Computed values

We ran DFT-r2SCAN on the (11-20) facet of Ru2Ir2CuAl3 (space group R-3m) (8.4 Å film) and found that its WF is 4.91 eV.

We ran DFT-r2SCAN on the (001) facet of Zr3NbN3 (space group Cmcm) (9.2 Å film) and found that its WF is 2.97 eV.

We ran r²SCAN+rVV10 on the (11-20) facet of Ta2MoCrN4 (space group P-6m2) (4.2 Å film) and found that its WF is 3.79 eV.

When the (110) surface of TiTa2NbC4 (space group P4/mmm) (11.0 Å film) is calculated with mTASK, the WF is 2.74 eV.

We ran DFT-PBEsol on the (10-10) facet of Zr3IrGa5 (space group P-62m) (5.7 Å film) and found that its WF is 3.73 eV.

When the (111) facet of L12 VRh3 (4.3 Å film) is calculated with MVS, the WF is 4.90 eV.

When the (010) facet of MgLa2Co2 (space group Immm) (5.7 Å film) is calculated with AM05, the WF is 2.73 eV.

When a slab cut parallel to the (010) plane of ZrTaC2 (about 9 Å thick, with Mo for the outermost Ta) is calculated with DFT-r2SCAN, the WF is 3.47 eV.

When the (110) facet of ScZrInGa (space group P4mm) (6.5 Å film) is calculated with DFT-r2SCAN, the WF is 3.78 eV.

We ran DFT-HSE06 on the (100) facet of WPd3 (space group I4/mmm) (5.8 Å film) and found that its WF is 4.69 eV.

When the (11-20) facet of Pd3AuSn6 (space group R-3m) (6.6 Å film) is calculated with DFT-PBEsol, the WF is 4.40 eV.

We ran HSEsol on the (010) facet of Pd5Au4Ag2 (space group P-1) (14.5 Å film) and found that its WF is 5.13 eV.

We ran rVV10 on the (11-20) facet of PdSnSe2 (space group R-3m) (7.9 Å film) and found that its WF is 4.67 eV.

When a (100) film of NiAu2In (about 8 Å thick ({110} on the underlying tetragonal axes), with Ag for the outermost In) is calculated with DFT-r2SCAN, the WF is 4.73 eV.

When the (10-10) facet of Pt3Cu2 (space group P-3m1) (9.4 Å film) is calculated with DFT-r2SCAN, the WF is 5.07 eV.

When the (100) facet of BaIn2Ir4Sn4 (space group I-42m) (10.6 Å film) is calculated with BLYP, the WF is 3.86 eV.

When the (11-20) surface of Nb2C (space group P-3m1) (4.7 Å film) is calculated with optB88-vdW, the WF is 3.24 eV.

When the (110) surface of Heusler MgNi2In (space group Fm-3m) (4.3 Å film) is calculated with DFT-r2SCAN, the WF is 3.84 eV.

We ran DFT-r2SCAN on a slab cut parallel to the (100) plane of ZrIn3 (about 11 Å thick) and found that its WF is 4.24 eV.

When the (100) facet of TiNb3Ga2 (space group Cmmm) (10.7 Å film) is calculated with DFT-PBEsol, the WF is 4.07 eV.

We ran DFT-r2SCAN on the (11-20) facet of HfInSe2 (space group R3m) (3.6 Å film) (remark: doubtful) and found that its WF is 4.14 eV.

We ran DFT-PBEsol on a (10-11) film of Mg2LaAs2 (about 10 Å thick (on the ordered crystal's own axes), with P for the outermost As) and found that its WF is 4.23 eV.

When the (010) facet of Ca3Ir2Ge4 (space group C2/m) (8.6 Å film) is calculated with optB88-vdW, the WF is 4.20 eV.

We ran TPSS on the (010) facet of SnSi6C (space group Cm) (9.1 Å film) and found that its WF is 4.65 eV.

We ran DFT-r2SCAN on a (0001) film of Mg3La (about 8 Å thick, with Ca for the outermost La) and found that its WF is 3.42 eV.

We ran MGGAC on the (001) facet of HfTaGe (space group P4/nmm) (7.4 Å film) and found that its WF is 2.99 eV.

When the (110) surface of Ta3Mo3C4 (space group P4mm) (4.4 Å film) is calculated with SG4, the WF is 3.55 eV.

When the (10-10) surface of Sc4Ru3Ga (space group R-3m) (6.5 Å film) is calculated with r²SCAN+SOC, the WF is 3.51 eV.

We ran BEEF-vdW on the (001) facet of TaRu2 (space group I41/amd) (6.0 Å film) and found that its WF is 5.06 eV.

We ran PBEsol+SOC on the (001) facet of ordered Ta0.5Nb0.5C (space group I41/amd) (11.1 Å film) and found that its WF is 3.78 eV.

When Ti substituting for V (13-fold site) in a sheet of V3S2 (16.7% Ti) is calculated with WC (remark: doubtful), the WF is 4.28 eV.

We ran DFT (LDA) on the (110) surface of ScRu2Bi (space group Fm-3m) (9.1 Å film) and found that its WF is 4.03 eV.